Calculated properties

hydroxylated monoclinic ZrO2(-111) facet bearing 4.5 bridging OH groups per square nanometer, reaction MoOF4 → MoOF3* + F*, 1.33 nm² cell | r²SCAN+rVV10 | length of the new Mo-O bond in the product: 1.84 Å | length of the new F-Zr bond in the product: 1.94 Å